Ta3B2 (space group P4/mbm, tetragonal), (101)-oriented surface, slab thickness = 5.8 Å | PBEsol | density of states within about 0.2 eV of the Fermi level: 0.556 states/eV per atom
PtPd3Au2 (space group P4/mmm, tetragonal) | EAM (force field) (remark: without LO-TO splitting) | highest zone-center phonon frequency: 177 cm-1